Computed values

compound & case & theory & remark & result \\
\hline
free-standing (101)-oriented film of polar orthorhombic HfO2 (Pmn21, 2 cation layers thick) & Miller indices based on a 3.4 × 5.1 × 3.8 Å unit cell, unpassivated, surfaces named according to the polarization before relaxation & r2SCAN+rVV10 & not checked against measurements; the film left that phase as it relaxed, and what it became depends on the search; the k-mesh can miss a band edge & ionization energy at the positive polar face 7.59 eV; ionization potential (IP) of the negative polar face 7.59 eV; E_ea (positively polarised face) 2.81 eV; χ (P⁻ surface) 2.81 eV; calculated E_g (counting any surface states) 4.8 eV \\
a free-standing (112) film of 16 cation layers cut from tetragonal (P42/nmc) ZrO2 & indexed on a 3.6 × 3.6 × 5.2 Å cell, bare & r2SCAN+rVV10 & not checked against measurements; the k-mesh can miss a band edge & average ionization potential of the two surfaces 6.33 eV; electron affinity averaged over both surfaces 2.42 eV; calculated E_g (counting any surface states) 3.9 eV \\